Simulation summary

Formula  Space group  Functional  ε_inf  min ω_opt(Γ) [cm-1]  Wavenumber of the highest vibrational mode at the Brillouin zone center with TO–LO splitting [cm-1]  measured
BaAl2Sb2O7  R32  HSE06  3.12  47  1019  -
wurtzite-stannite Cu2ZnGeS4  Pmn21  r²SCANh  6.77  63  412  Cu2ZnGeS4 (phase not stated): electronic permittivity 6.3 (Sellmeier extrapolation to infinite wavelength, spectroscopic ellipsometry)